Calculated properties

| Formula | Case | Functional | Remark | ΔE_seg (reference: solute at its most stable site in bulk Mo, negative = favourable) [eV] |
|---|---|---|---|---|
| O_i in the asymmetric Σ23 (40.5°) (5 -14 3)/(-5 -13 6) GB, bcc Mo | rank 1 among 86 sites, lowest MLIP energy first, solute density 0.66 nm⁻² | GGA-PBEsol | not checked against measurements | -2.44 |